Calculations on AlIn3SbTe3 (Immm) with WC (remark: doubtful: it includes the strain energy of another functional's geometry) yield an energy of mixing from In4SbTe3 and Al4SbTe3 in the I4/mmm structure of 13.92 meV/atom.